r²SCAN+rVV10 with HSE06 band edges gives Sb vacancy in Sb2Se3 (C2/m) (site 4i at 0.11 0 0.45, in the growth that favours it most) a midgap formation energy of 0.20 eV. r²SCAN predicts that a neutral sulfur vacancy (V(S)) in CoPt2S4 (Imma) (Wyckoff 8i, x = 0.24, y = 0.25, z = 0.02, sulfur-rich growth) has a formation enthalpy of 2.14 eV. r²SCAN predicts that Ar migration by the interstitial mechanism in HfSiO4 (zircon-type, charge 0) (remark: this method missed its lab check) has an activation energy for migration along [0 0 1] of 0.02 eV. r²SCAN with HSE06 band edges gives zirconium at the yttrium position (Zr(Y)) in YWN3 (P2_1/m) (at the chemical potentials of the host's decomposition phases) a formation energy in the +1 charge state with the Fermi level at the valence band maximum of -0.81 eV and a formation energy in the 0 charge state with the Fermi level at the valence band maximum of 1.55 eV. HSE06 predicts that a vacancy of W next to interstitial H in 2H-WSe2 (P63/mmc) has a binding energy Eb for V(W)^0 + H(i)^+ -> (V(W)–H(i))^+ (positive = bound) of 0.59 eV, a binding energy Eb for V(W)^- + H(i)^+ -> (V(W)–H(i))^0 (positive = bound) of 1.03 eV, a binding energy Eb for V(W)^2- + H(i)^+ -> (V(W)–H(i))^- (positive = bound) of 1.58 eV and a binding energy Eb for V(W)^2- + H(i)^0 -> (V(W)–H(i))^2- (positive = bound) of 1.79 eV. r²SCAN predicts that the (1 0 1) surface of LaZnPO (P4/nmm) (terminated by P over ZnO, from the bulk band edges) has an electron affinity χ of 3.82 eV. r²SCAN+rVV10 predicts that NaAgRe2O8 (C2/m) has a hull distance of 73 meV per atom, a crystal binding energy relative to isolated atoms of 5.23 eV atom⁻¹, a calculated density of 5.89 g cm⁻³ and a ΔEf with SOC of -1.625 eV atom⁻¹. DD-RSH-CAM predicts that niobium on the lithium site (Nb(Li)) in cation-ordered rock-salt Li3NbO4 has a ZPL energy for hole capture by the +3 charge state of 4.04 eV, a Franck-Condon shift dFC for capture of a hole by a center of charge +3 of 1.38 eV, an average vibrational quantum for hole capture by a center of charge +3 of 77 meV, a lower-bound Huang-Rhys factor for capture of a hole by the defect with charge +3 of 17.8, a classical activation barrier to radiationless hole capture at a centre of charge +3 of 1.28 eV and a luminescence peak if a centre of charge +3 captures a hole radiatively of 2.66 eV. r²SCAN gives the (10-10) surface of Y5Sn3 (P6_3/mcm) (terminated by Sn over Y) an azimuthally averaged tensile surface stress of 1.0 N/m. r²SCAN predicts that Sr2MnNbO6 (I4/m) has a volume of 12.5 A^3/atom. r²SCAN+rVV10 predicts that a random alloy of As1.8Sb0.2Te3 (R-3m) has a ΔH_mix of 1.5 meV per atom, a symmetric Margules parameter W of 0.042 eV per shared site, a calculated density of 6.18 g cm⁻³ and an excess volume relative to Vegard's law of 1.2 %. r²SCAN+rVV10 with HSE06 band edges predicts that Hg on Zn's site in Hg2ZnTe3 (Cc) (in the growth that favours it most) has a formation energy in the 0 charge state with the Fermi level at the valence band maximum of 0.04 eV.